Calculated properties

Compound & Case & Theory & Remark & Initial-state Zr 3d binding-energy shift (relative to the mean line 3 to 5.5 Å from the metal in the orthorhombic Hf0.5Zr0.5O2) [eV] \\
\hline
orthorhombic Hf0.5Zr0.5O2 between W(001) electrodes with 6.0 more O per nm² & model's only Zr atom bonded to six O in the orthorhombic Hf0.5Zr0.5O2 in a stack & PBEsol on r2SCAN geometries & atoms' shifts narrowly missed their lab check; one small model of the interface; the stack has a lower, rebuilt form; the shift's zero is unsure by a few tenths of an eV & -0.15 \\